DFT results

| formula | space group | case | theory | remark | result |
|---|---|---|---|---|---|
| Mo_6 on clean NiAl(110) | - | adsorption only, no surface reaction | RPBE | the same calculation in r2SCAN+rVV10 missed its lab check; a larger cell may hold a lower, longer shape | energy of the heaped or upright form less the flat-lying form 0.40 eV |
| reaction Ru(EtCp)2* + O* → Ru(EtCp)* + cyclo[C(CH2CH3)(O)CHCHCHCH]* on Ru(10-15) | - | - | RPBE//rev-vdW-DF2 | this method puts whole depositions too far uphill | reaction energy (each species adsorbed separately) -1.09 eV |
| Cl_O in the Ru(0001)/a-SiO2/Ru(0001) stack with 1.1 excess O per nm² | - | 9.8 angstrom from the electrode's outer atomic plane at interface no. 2, inside non-crystalline SiO2, bonding partners 2 Si, 10.5×10¹³ per square centimetre | LAK | one site in one model; the defect moves or rebonds away from this site; a lone defect's would differ; not checked against measurements | formation energy at the electrode's Fermi level (against Cl2 molecules and O2 molecules) 4.75 eV |
| Cu2O(100) surface bearing 5.6 bridging OH groups per nm², representing the native oxide of copper | - | MoCl5 adsorbed on a full inhibitor layer of acetylacetone (enol) (bound by Hacac + OH* → C5H7O2* + H2O; 2.8 per nm²), less one molecule per cell,, A = 1.43 nm² per cell | optB88-vdW//r²SCAN+rVV10 | not checked against measurements | molecular adsorption energy (negative if bound) -2.17 eV |
| one Ni atom on a free-standing trigonal-prismatic (1H) WSe2 monolayer lacking one Se atom in the upper face and the Se atom directly beneath it | - | - | HSE06+rVV10 on r²SCAN+rVV10 geometries | not checked against measurements | barrier to pass through the sheet from where it lands 2.23 eV |
| elementary step BHCl2* + * → BCl2* + H* on Rh(211) | - | - | harmonic transition-state theory on optB88-vdW//rev-vdW-DF2 | the same calculation in rev-vdW-DF2 missed its lab check on barriers | log10 of the forward rate constant in s⁻¹ (200 °C) 12.2; log10 of the forward rate constant in s⁻¹ (300 °C) 12.4; log10 of the forward rate constant in s⁻¹ (400 °C) 12.6; log10 of the backward rate constant in s⁻¹ (300 °C, per site at unit coverages) 9.7; log10 of the reaction probability per collision from the gas (300 °C) 0.0 |
| reduced-density amorphous InGaZnO4 (ρ = 5.53 g cm⁻³) | - | O atom (bonded to 1 In, 1 Ga and 2 Zn; 2.46 Å from the defect) at interstitial H (charge +1; as a hydroxyl; nearest metals Zn at 2.4 Å, Ga at 2.6 Å, Ga at 2.6 Å, In at 3.1 Å and Zn at 3.2 Å) | DFT-r2SCAN | not checked against measurements; a learned potential made the glass; without the cell's charged background, about 0.2 eV higher per unit of positive charge; with the core hole its sign may differ | initial-state O 1s binding-energy shift (relative to its element's mean in the defect-free film) 0.10 eV; initial-state O 1s binding-energy shift (relative to the same atom without the defect) 0.05 eV |
| amorphous In-Ga-Zn-O (In:Ga:Zn = 1:2:1) | - | Zn atom (bonded to 4 O; 2.46 Å from the defect) at interstitial H (charge +1; as a hydroxyl; nearest metals Zn at 2.5 Å, Zn at 2.5 Å, Zn at 2.5 Å, Ga at 3.2 Å and Ga at 3.2 Å) | HSE06 on r²SCAN geometries | such values missed their lab check; a learned potential made the glass | quadrupole coupling C_Q of ⁶⁷Zn -25.4 MHz |
| H2O on an otherwise clean Nb(110) surface | - | coverage 0.81 per nm², reacted: split into OH (on Nb) and H (on Nb), 1 O-H bond opened | rev-vdW-DF2 | the same calculation in r2SCAN+rVV10 missed its lab check; other products may be lower | reactive adsorption energy from the gas (negative if exothermic) -2.91 eV |
| sp²-bonded amorphous phase of BN | - | reaction B-N + NH3 → B-NH2 + H-N of one molecule with one B-N bond, breaking one 1.51 Å bond picked so that both TS and product lie low in energy, where the target B has 3 bonds to N and the outgoing N has 3 to B, the breaking one meeting the others at 105° and 135° | transition-state theory on r²SCAN+rVV10 | not checked against measurements; the glass is a bond-switching model; the highest of 2 saddles; the molecule is no longer intact at the start; no tunnelling or back reaction | log10 of the prefactor in s⁻¹ (including the zero-point term, 25 °C) 14.7; log10 of the rate constant in s⁻¹ (once the molecule is beside the bond, 400 °C) 9.1; log10 of the prefactor in s⁻¹ (including the zero-point term, 400 °C) 13.8; log10 of the rate constant in s⁻¹ (once the molecule is beside the bond, 900 °C) 10.8; log10 of the prefactor in s⁻¹ (including the zero-point term, 900 °C) 13.5 |
| wurtzite Al0.67Sc0.33N with 2.08% Zn on the cation sublattice and 2.08% O on the anion sublattice | - | zero pressure, one Al31Sc16ZnN47O SQS | r²SCAN+rVV10 | - | longitudinal sound speed along c at open circuit 8.67 km/s |
| amorphous SiO2 with 4.1 OH per nm² | - | reaction Mo(CO)6 → Mo(CO)5* + CO at a full inhibitor layer of butyltrihydroxysilane (bound by Si(nBu)(OH)3 + H* → SiC4H11O2* + H2O; 2.8 per nm²), 1.45 nm² cell | ωB97M-V//r²SCAN+rVV10 | not checked against measurements; one patch of a glass that a learned potential made; the slab has a lower form | reaction energy (from the separated reactants to the adsorbed products) 0.89 eV; reaction energy (from the separated reactants to the separated products) 1.26 eV |
| a-SiCN:H with 39 at.% H (modeled as Si36N22C28H54) | - | reaction Si-H + CH3OH → Si-OCH3 + H2 of one molecule with one Si-H bond, for one reaction site picked to give a low-energy transition state, where H bonded to 1 Si is displaced from Si bonded to 1 H, 2 N and 1 C, breaking a 1.49 Å bond | PBE0-D3(BJ) on r²SCAN+rVV10 geometries | the glass is a bond-switching model | calculated gap of the cell at Γ (before the molecule comes) 5.49 eV; calculated gap of the cell at Γ (with the molecule beside it, before it reacts) 5.57 eV; calculated gap of the cell at Γ (at the transition state) 4.90 eV; calculated gap of the cell at Γ (in the product) 5.57 eV |
| aqueous conversion of [In(NH2OH)(H2O)5]³⁺ (octahedral, singlet, ligand bound by 1 O on N, protonated at amine N) to [In(NH2OH)(H2O)6]³⁺ (capped octahedral, singlet, ligand bound by 1 O on N, protonated at amine N) | - | balanced by liquid water; ligand, in any protonation state: hydroxylamine | r²SCAN-D4/SMD//B3LYP-D4 with no outer waters | not checked against measurements | standard Gibbs energy change at 25 °C 7.2 kJ/mol |
| gas-phase protolysis Rh(acac)(cod) + HI → Rh(cod)I + Hacac | - | Hacac: acetylacetone (enol), acac: acetylacetonate, cod: 1,5-cyclooctadiene | r²SCAN-D4//ωB97X-D3(BJ) | the same calculation in ωB97M-V missed its lab check on transition metals' reaction enthalpies | reaction enthalpy at 298 K 28.3 kJ/mol |
| the gas-phase dissociative ionization e⁻ + HfH(NMe2) → HfH⁺ + NMe2 + 2 e⁻ | - | - | ωB97M-V//ωB97X-D3(BJ) | not checked against measurements; the spin-orbit correction may lower a closed shell slightly too much; spin-contaminated | thermochemical threshold energy at 0 K 10.79 eV |
| decomposition of chemisorbed or physisorbed CH2NH to surface-bound CHNH and H on Co/Si-terminated CoSi(100) | - | - | harmonic transition-state theory on rev-vdW-DF2 | this method missed its lab check on barriers | log10 of the forward rate constant in s⁻¹ (200 °C) 6.2; log10 of the forward rate constant in s⁻¹ (300 °C) 7.5; log10 of the forward rate constant in s⁻¹ (400 °C) 8.4; log10 of the backward rate constant in s⁻¹ (300 °C, per site at unit coverages) 10.6; log10 of the reaction probability per collision from the gas (300 °C) 0.0 |
| CaCu2Ge2 | I4/mmm, No. 139 | no grain boundaries, completely diffuse surface scattering, orientation average | r²SCAN + a Boltzmann size-effect model | not checked against measurements; its bulk resistivity comes from a calculation that missed its lab check | square-wire resistivity at 295 K (5 nm wide) 35.6 μΩ cm; square-wire resistivity at 295 K (10 nm wide) 22.8 μΩ cm; square-wire resistivity at 295 K (20 nm wide) 16.3 μΩ cm; square-wire resistivity at 295 K (50 nm wide) 12.5 μΩ cm |
| Si | Fd-3m, No. 227 | Si-site Bi impurity at the 90-degree Shockley partial dislocation, Burgers vector 1/6⟨112⟩, line along ⟨110⟩, glide plane (111), core structure: glide set, with the double-period reconstruction, one defect per 15.4 Å of line | DFT-r2SCAN | this method missed its lab check | binding energy to the dislocation (positive if they attract, charge +1) 0.49 eV |
| stack of SiO2 on relaxed Si0.75Ge0.25(001) | - | interface ID: 1 | DFT-r2SCAN | one small model of the interface; the alloy is an ordered stand-in; the same calculation in HSE06 missed its lab check | valence band offset (VBM of Si0.75Ge0.25 less that of amorphous SiO2) 3.56 eV; conduction band offset (CBM of amorphous SiO2 less that of Si0.75Ge0.25) 2.13 eV |
| elementary step CH3O* + * → CH3* + O* on Mo(321) | - | - | harmonic transition-state theory on optB88-vdW//rev-vdW-DF2 | the same calculation in rev-vdW-DF2 missed its lab check on barriers | log10 of the forward rate constant in s⁻¹ (200 °C) 0.2; log10 of the forward rate constant in s⁻¹ (300 °C) 2.4; log10 of the forward rate constant in s⁻¹ (400 °C) 4.1; log10 of the backward rate constant in s⁻¹ (300 °C, per site at unit coverages) -9.7 |
| elementary step Al(C2H5)3Cl* + ScCl2* → Al(C2H5)2Cl* + Sc(C2H5)Cl2* on Al/Sc-terminated Al3Sc(111) | - | - | RPBE//rev-vdW-DF2 | this method puts whole depositions too far uphill | reaction energy (each species adsorbed separately) -0.55 eV |
| amorphous HfO2 with 6.7 OH per nm² | - | reaction Hf(NMe2)4 → HfC8H24N4(H)* (in which the surface's O-H bond parts, with what it took from the surface in brackets; Hf(NMe2)4 = tetrakis(dimethylamido)hafnium) at a full inhibitor layer of iodoethane (bound by EtI → C2H5* + I*; 1.7 per nm²), 1.19 nm² cell | ωB97M-V//r²SCAN+rVV10 | not checked against measurements; from a constrained structure, not a true saddle; one patch of a glass that a learned potential made; other bonds change too | transition-state energy (relative to the separated reactants) -0.98 eV; shift of the transition-state energy by the inhibitor (inhibited less uninhibited surface, each at its best site) 1.66 eV |
| C on Se's site in free-standing monolayer WSe2 (2H) under 4% biaxial tension | - | - | rev-vdW-DF2 | - | most stable charge with Fermi level in mid gap 0.00 e |